ordered Mg1.5Zn0.5VO4 (R-3m, no. 166), [0001] axis strained uniaxially by +2.4% by TASK → maximum local spin moment 1.116 μ_B